DFT results

MACE-MPA-0 (machine-learned potential) predicts that BaMgAu₂ (R-3m) has a bulk modulus of 38 GPa.
DFT-LDA gives Nb₂TeSe₃ (P3m1) a density of states within about 0.2 eV of the Fermi level of 0.869 states/eV per atom.
GGA-PBEsol gives SrAl₂C₂ (P-3m1) a lowest optical phonon at the zone centre (negative if imaginary) of 143.6 cm⁻¹, a mean electronic relative permittivity of 10.28, a mean lattice thermal conductivity at 300 K of 19.74 W/(m K), a lattice thermal conductivity across the c axis at 300 K of 23.00 W/(m K), a lattice thermal conductivity along the c axis at 300 K of 13.21 W/(m K) and a mean lattice thermal conductivity at 300 K with a single isotope of each element of 19.90 W/(m K).
HSE predicts that Lu2ScSn3O6 (C2/m) has a volume of 16.0 Å³/atom.